DFT results

formula & space group & method & result \\
\hline
Pd$_{2}$Au$_{6}$Al & C2/m & r²SCAN & plasma frequency 6.59 eV; rms Fermi velocity 9.54 ×10⁵ m/s; resistivity times mean free path 11.3 ×10⁻¹⁶ Ω m²; lowest plasma frequency 6.43 eV; highest plasma frequency 6.81 eV; resistivity times mean free path along best axis 10.5 ×10⁻¹⁶ Ω m² \\
Pd$_{5}$Au & C2/m & r²SCAN & site moments (Au) 0.06 μB \\